DFT results

[PET-OMAD-S (machine-learned potential)] In2AsSb in C2/m: formation energy = -0.03 eV per atom
[DFT-PBEsol] Hf3TiNb2CoSb2 in Amm2: formation energy = -0.39 eV per atom
[DFT-r2SCAN] UNi3Pt2 in Imm2: formation energy = -0.36 eV per atom
[DFT-r2SCAN] KNa2Pb2Cl8 in P-1: formation energy = -1.55 eV per atom
[r²SCAN+D3(BJ)] La8AuZn2 in C2/m: formation energy = -0.27 eV per atom
[DFT-r2SCAN] Hg7Se2Te5 in Cm: formation energy = -0.21 eV per atom
[DFT-PBEsol] RhMoO5 in Pmma: formation energy = -1.34 eV per atom
[DFT-HSE06] LuPtSn in P-62m (remark: doubtful: it includes the strain energy of another functional's geometry): formation energy = -1.22 eV per atom
[DFT (LDA)] Ta5W2CN6 in P3m1 (remark: doubtful: it includes the strain energy of another functional's geometry): formation energy = -1.30 eV per atom
[DFT-PBEsol] La2Cu5Au in Amm2: formation energy = -0.16 eV per atom
[BEEF-vdW] C2SiGe5 in Pm: formation energy = 0.39 eV per atom
[SG4] MgCdS2 in Cm (remark: doubtful: it includes the strain energy of another functional's geometry): formation energy = -0.94 eV per atom
[DFT-PBEsol] CsRbNp2Cu2S6 in Amm2: formation energy = -1.15 eV per atom
[DFT-PBEsol] scheelite-type strontium molybdate(VI): formation energy = -2.61 eV per atom [observed: formation enthalpy = -371.3 kcal/mol (298 K)]
[r²SCAN-L] Ti8InPbSn2 in Imm2 (remark: doubtful: it includes the strain energy of another functional's geometry): formation energy = -0.20 eV per atom
[DFT (LDA)] LuInI6 in C2 (remark: doubtful: it includes the strain energy of another functional's geometry): formation energy = -1.27 eV per atom